r²SCAN gives Vac_{Sn}⁰ in tetragonal Pd₅SnP (space group P4/mmm, No. 123) (Sn-rich) an unrelaxed formation energy E_f of 2.01 eV and a ΔM_tot of 0.0 μ_B.

r²SCAN predicts that the Ni3Sn-type La₃Al(101̄1) surface (top layer 2 La, then La) has a surface relaxation Δz of the outer La atoms (relative to the slab center, outward positive) of -0.27 Å.

HSE06 gives Vac_{Cd} in trigonal ordered Hg₀.₅Cd₀.₅Te (space group P3m1, No. 156) (remark: further charges may be stable) a transition level ε(−2/+2) measured from the VBM of 0.26 eV and a transition level ε(−2/+2) measured down from the CBM of 0.35 eV.

r²SCAN predicts that the (001) surface of Ag2PdF6 (space group P42/mnm) (ending in Ag over 2 F) has a surface relaxation Δz of the outer Ag atoms (relative to the slab center, outward positive) of -0.12 Å.